Simulation summary

Co₃MnLi₄O₈ (R-3m), -2% biaxial strain in the (0001) plane / DFT-PBEsol / net magnetic moment 0.13 μB/atom
berlinite (AlPO₄), -1.5% uniaxial strain along [11-20] / DFT (LDA) (remark: doubtful) / hole mass (harmonic mean over directions) 4.796 m_e
SrCsCl₃ (P1) / DFT-PBE (remark: doubtful) / hole mass (harmonic mean over directions) 2.250 m_e
HfSeTe, atomically thin sheet, +1% biaxial strain in its plane / DFT-PBE / ionization energy 4.78 eV
CdCl2, sheet, +0.8% biaxial strain in its plane / DFT-PBEsol / mean distance to the nearest neighbour 2.636 Å / height between the outermost atoms 2.843 Å / shortest distance from Cl to its first shell of neighbours 2.636 Å / longest distance from Cl to its first shell of neighbours 2.636 Å
GeSb₂Te₄, atomically thin sheet, -2% biaxial strain in its plane / PET-OMat-S (machine-learned potential) / energy relative to the unstrained cell 3.654 meV/atom / mean in-plane stress, positive in tension -1.158 N/m
Sn₃Si₅Ge₈ (Cm), Cm order with 29% unlike pairs / DFT-HSE06 (remark: doubtful: it includes the strain energy of another functional's geometry) / energy relative to the Cm order with 50% unlike pairs 8.786 meV/atom
Zr2NSe (P4/mmm) / SevenNet-0 (machine-learned potential) / formation energy -0.97 eV/atom
Nb₂TaCP₂ (Cm) / DFT-r2SCAN / volume 14.7 Å³/atom
TiW3 (Ama2) / DFT-PBE / density of states within about 0.2 eV of the Fermi level 0.905 states/eV per atom
PtSeTe (P3m1), at 2 GPa / r2SCAN+rVV10 (remark: without LO-TO splitting) / highest zone-center phonon frequency 196 cm-1
Sn₂S₃Te (R-3m) / SevenNet-l3i5 (machine-learned potential) / formation energy -0.27 eV/atom
delafossite TaAgN₂ / DFT-PBE (remark: doubtful) / mean electronic relative permittivity 13.54 / long-wavelength refractive index (mean over directions) 3.680
cubic BAs / GFN1-xTB (tight binding) / Poisson's ratio (Hill average) 0.180 / Vickers hardness (empirical estimate) 19.43 GPa / longitudinal speed of sound in a polycrystal 7.777 km/s / transverse speed of sound in a polycrystal 4.859 km/s / elastic Debye temperature 676.7 K; vs experimental value: Poisson's ratio = 0.22 (cubic), microindentation hardness = 19 GPa (sphalerite, approximate value), Debye temperature = 800 K (zincblende)
ZnN2O6 (Pa-3), +1.5% uniaxial strain along [111] / PET-MAD-S 1.6+D3(BJ) (machine-learned potential) / volume 11.5 Å³/atom
GaInPSb (P3m1), +2.4% biaxial strain in the (0001) plane / DFT (LDA) / energy relative to the unstrained cell 12.69 meV/atom / mean in-plane stress, positive in tension 3.093 GPa
GeSe₂ (P4₂/mnm) / DFT-PBE / volume 24.4 Å³/atom
MoNbSe₄, atomically thin sheet / DFT-PBE / density of states within about 0.2 eV of the Fermi level 0.629 states/eV per atom
anti-NiAs-type NbN, +0.5% biaxial strain in the (0001) plane / DFT-PBEsol / strain normal to the (0001) plane -0.272 %
NiTiHfSi₂ (I-4m2) / SevenNet-l3i5 (machine-learned potential) / elastic constant C44 47.52 GPa / Poisson's ratio (Hill average) 0.398
Al₂Ga₄P₃As₃ (P-4m2) / DFT (LDA) / formation energy -0.43 eV/atom
PdHfSe₄ (P2/m) / rev-vdW-DF2 / mean distance from the Hf site to its 6 nearest neighbours 2.667 Å
Sn2SeTe (R-3m), at 1.5 GPa / DFT-PBE (remark: without LO-TO splitting) / highest zone-center phonon frequency 130 cm-1
Co₈NbTa₂Ti (R3m) / MACE-MPA-0 (machine-learned potential) / formation energy -0.23 eV/atom